DFT results

AM05 run on monoclinic Ca3Pd2Sn3 in C2/m, (010) surface plane, film 4.6 angstroms in thickness finished: WF = 2.89 eV
r2SCAN+rVV10 run on monoclinic CaAl2O4 in P21/m, Re at the Al position (site 1 of 2), sublattice concentration 1/8 finished: total magnetization of the cell = 2 μ_B
HISS run on triclinic BaAgF5 in P-1, (100) surface plane, film 8.3 angstroms in thickness finished: ionization potential (IP) = 8.95 eV
rMS-RPBEl run on orthorhombic HfFeB4 in Cmmm, neutral B vacancy defect (site 3 of 3), cell size N_atoms = 24 finished: DOS within ~0.4 eV of EF = 0.329 states/eV per atom